Computed values

[LDA] lonsdaleite (C): lowest optical phonon at the zone centre (negative if imaginary) = 525.5 cm⁻¹
[PET-OMAD-S (machine-learned potential)] rock-salt CSi (No. 225): shear modulus (Hill average) = 283.3 GPa, Young's modulus (Hill average) = 622.7 GPa, elastic constant C11 = 531.5 GPa, elastic constant C12 = 122.4 GPa, elastic constant C44 = 352.4 GPa, Poisson's ratio (Hill average) = 0.099; vs measured: CSi (α, P63mc): shear modulus = 197 GPa, Young's modulus = 466 GPa (ceramic, sintered, Hexoloy), Poisson's ratio = 0.19 (ceramic)